formula	symmetry	system	functional	valence band maximum below the vacuum level [eV]
(110) tetragonal TiS2 surface	I-42d	slab thickness = 5.7 Å	DFT (PBEsol)	6.43